DFT results

transition-state theory on r2SCAN+rVV10 predicts that H2O adsorbed on a full inhibitor layer of HCOOH (bound by HCOOH → CHO2* + ½ H2; 7.4 per nm²) on clean tungsten (110) surface (A = 1.48 nm² per cell) (remark: this method missed its lab check on layers' densities and losses) has an Arrhenius activation energy for molecular desorption (250 °C) of 0.52 eV, a log10(ν_des / s⁻¹) for desorption of the intact molecule at 250 °C of 15.6, a log10 of the molecular desorption rate constant in s⁻¹ at 150 °C of 9.4, a log10 of the molecular desorption rate constant in s⁻¹ at 250 °C of 10.6, a log10 of the molecular desorption rate constant in s⁻¹ at 350 °C of 11.4 and a log10 of the molecular desorption rate constant in s⁻¹ at 450 °C of 11.9.
transition-state theory on optB88-vdW//r2SCAN+rVV10 predicts that dicarbonyl(cyclopentadienyl)cobalt adsorbed on a full inhibitor layer of acetic acid (bound by AcOH + OH* → C2H3O2* + H2O; 3.4 per nm²), less one molecule per cell, on amorphous SiO2 with 4.1 OH/nm² (A = 1.45 nm² per cell) (remark: not checked against measurements; one patch of a glass that a learned potential made; the slab has a lower form; with estimated vibrations) has an Arrhenius activation energy for molecular desorption (250 °C) of 0.70 eV, a log10 of the molecular desorption rate constant in s⁻¹ at 150 °C of 8.8, a log10 of the molecular desorption rate constant in s⁻¹ at 250 °C of 10.4 and a log10 of the molecular desorption rate constant in s⁻¹ at 350 °C of 11.5.